Simulation summary

When Re(0001)/YF₃(001) is calculated with r2SCAN+rVV10 with HSE06 band edges, the φ_Bn is 4.03 eV.
When Pmc21 ScAlN2(110) on Pm-3m NiAl(110) is calculated with r2SCAN+rVV10 (remark: this method missed its lab check), the static dielectric constant κ of the film's parent bulk crystal perpendicular to the interface is 10.3 and the high-frequency relative permittivity ε_∞ of the film's bulk crystal along the interface normal is 5.37.
When a 3C-SiC channel with an a-Mg₀.₇Ga₀.₃O₁.₁₅ dielectric is calculated with r2SCAN with hybrid band edges (remark: a learned potential made the glass; this method failed its lab check), the conduction band offset (CBO, barrier for electrons) is 2.11 eV and the valence band offset (VBO, barrier for holes) is 1.013 eV.
We ran r2SCAN+rVV10 on the As₂S₃ homobilayer (remark: this method failed a lab check: work of separation) and found that its interlayer separation energy is 0.264 J/m².
We ran r2SCAN+rVV10 on R3m BaTiO₃(112̄0)/Fm3̄m CaF₂(110) and found that its work of interfacial separation is 1.14 J/m², its shortest distance across the interface is 2.24 Å and its interface dipole is 1.44 eV.
When I4̄2d CuInSe₂(101)/I4̄2d CdGeAs₂(101), coincidence cell 2 is calculated with r2SCAN+rVV10, the work of separation (WoS) is 0.73 J/m², the minimum film–substrate interatomic distance is 2.57 Å and the interface dipole is 0.12 eV.
We ran r2SCAN+rVV10 on the Al(100)/WS₂ monolayer junction and found that its work per unit area to rigidly separate the interface is 0.379 J/m², its interlayer spacing at the contact is 3.213 Å, its contact work function is 4.378 eV and its vacuum-level shift ΔE_vac upon sheet adsorption is 0.112 eV.
When YGe on 3C-SiC(001) is calculated with r2SCAN with HSE06 band edges (remark: this method failed its lab check), the φ_Bn is 0.50 eV and the φ_Bp is 1.72 eV.